Task: estimate the RPBE result for Si transport along the (11-22)/[1-100] symmetric tilt grain boundary in hexagonal close-packed Ru (remark: the same calculation in r2SCAN missed its lab check).
Answer: energy barrier for migration along [1-100] of the pair formed by Si on a Ru site and a Ru vacancy 1.62 eV, energy barrier for migration along [11-2-3] of the pair formed by Si on a Ru site and a Ru vacancy 1.43 eV, migration activation energy Em of interstitial(cy) Si parallel to [1-100] 2.92 eV and migration activation energy Em of interstitial(cy) Si parallel to [11-2-3] 2.58 eV